Within r2SCAN+rVV10, AgAsCu2O4 (Cc, monoclinic) is found to have an atomic volume of 12.9 Å3/atom.

O5Pt2W (Cm, monoclinic) was studied in r2SCAN meta-GGA, where its atomic volume equals 13.7 Å3/atom.

Fe7CoAlSn (R3m) was studied in r2SCAN meta-GGA, where its atomic volume equals 12.6 Å3/atom.

MnMoZr (Imma, orthorhombic) (no spin) was studied in r2SCAN meta-GGA, where its atomic volume equals 16.2 Å3/atom.

Li3Ag2Al5S10 (Pc) was studied in r2SCANh, where its atomic volume equals 20.4 Å3/atom.

Cu5FeGa2O13Rh4 (P-6m2, hexagonal) was studied in r2SCAN+U, where its atomic volume equals 11.4 Å3/atom.

Within r2SCAN meta-GGA, Sc4AlN5 (Pmn21) is found to have an atomic volume of 11.2 Å3/atom.

BCr6 (R-3m, rhombohedral) was studied in r2SCAN meta-GGA, where its atomic volume equals 11.5 Å3/atom.